Calculated properties

DFT-PBEsol run on Ag4 Se5 Te1 [I4/m] (remark: without LO-TO splitting) finished: highest Γ-point phonon frequency = 176 cm^-1
DFT-r2SCAN run on Mg2CdTeO6 [R3] finished: electron effective mass m* = 0.35 mₑ
DFT-PBEsol run on Pt6 Si4 Ta1 [P-6m2] finished: ΔE_f = -0.58 eV atom⁻¹
PET-OMat-S (machine-learned potential) run on As2 Cu2 Hg1 Sr1 [P-3m1] finished: ΔE_f = -0.28 eV atom⁻¹
DFT-HSE06 run on Cr2Ga [I4/mmm] finished: elastic Debye temperature θ_D = 581.6 K
MACE-MPA-0 (machine-learned potential) run on Pb4SnSe2Te3 [R3m], -3% biaxial strain in the (0001) plane finished: total energy per atom referenced to zero strain = 10.21 meV per atom, average in-plane normal stress (+ tensile, − compressive) = -1.668 GPa
PBEsol+DMFT run on Co3 Si1 [Fm-3m] finished: maximum PM-phase persistent d-shell moment = 1.644 μ_B, highest instantaneous on-site magnetic moment of the d electrons = 1.867 μ_B, m*/m_band = 4.660
DFT-PBEsol run on Au1 Hf2 Ru1 [Fm-3m] finished: calculated energy band gap = 0.00 eV
DFT-PBEsol run on VCo3Zn2 [P4/mmm] (remark: without LO-TO splitting) finished: highest Γ-point phonon frequency = 298 cm^-1
r2SCAN+rVV10 run on HfWS2Se2 [C2/m] finished: average volume per atom = 21.3 Å^3/atom
r2SCAN+D3(BJ) run on Ba1 S3 Ti1 [P4mm] finished: ΔE_f = -2.00 eV atom⁻¹
DFT-r2SCAN run on Ba4 O8 Sr2 Zr1 [I4/mmm] finished: static k value = 35.6